Simulation summary

When FeCoZnCuS$_{4}$ in P2$_{1}$, No. 4 is calculated with r2SCAN+rVV10, the density ρ is 4.22 g/cm³, the energy above the convex hull of competing phases is 79 meV atom⁻¹, the cohesive energy of the solid is 4.06 eV per atom and the D(E$_{F}$) is 0.20 per eV per atom.